DFT results

According to revPBE, a (110) slab of B2 MnNi (space group Pm-3m) (8.1 Å film) (remark: doubtful: it includes the strain energy of another functional's geometry) has a γ_surf of 1.8 J m⁻².
At the PBE+rVV10L level, N-site C (next to 4 Ge) in ordered Sn0.5Ge2.5N4 (space group R-3m) (1 in 16) (remark: doubtful: it includes the strain energy of another functional's geometry) shows a ΔE_sub of 2.7 eV.
At the PBE+D4 level, a sheet of Bi2Te3 (space group R-3m) (2 layers) shows an electron affinity χ of 3.7 eV. In the lab, Bi2Te3 (R-3m) shows an electron affinity of 5.2 eV.
At the LDA (VWN) level, a two-dimensional crystal of NiBr2 (nickelous bromide) (space group R-3m) (3 layers) shows a largest single-site spin moment (m_max) of 1.341 Bohr magnetons.
According to GGA-PBE, a thin (110)-oriented layer of AlSb (aluminium antimonide) (about 13 Å thick, with N for the outermost Sb) has a work function of 4.7 eV.
According to LDA, a (001) slab of V3Si4As2 (space group C222) (6.4 Å film) (remark: doubtful: it includes the strain energy of another functional's geometry) has a γ_surf of 2.2 J m⁻².
At the GGA-PBE level, a (001) slab of ferrite (elemental iron) (21.3 Å film) shows a DOS within ~0.2 eV of E_F of 1.045 states/eV per atom, a spin polarization P close to the Fermi level of 12.18 % and a largest single-site spin moment (m_max) of 2.977 Bohr magnetons.
According to GGA-PBE, MoAu (space group R-3m) has a c-axis resistivity scaling figure of merit (ρ_0λ) of 5.040 10⁻¹⁶ Ω m² and a ΔH_mix from the Im-3m end members Mo and Au of 574.2 meV atom⁻¹.
At the r²SCAN level, a two-dimensional crystal of Si3H (with Br for the outermost H) shows a VBM depth below vacuum of 5.5 eV.
At the r2SCAN+rVV10 level, W-site Sb in a sheet of WTe2 (tungsten(IV) telluride) (1 in 12) shows a work function of 4.5 eV.
According to GGA-PBEsol, the (111) surface of VIr3 (space group Pm-3m) (6.6 Å film) has a γ_surf of 2.9 J m⁻².
At the GGA-PBE level, omega-phase titanium shows a DOS within ~0.2 eV of E_F of 0.968 states/eV per atom.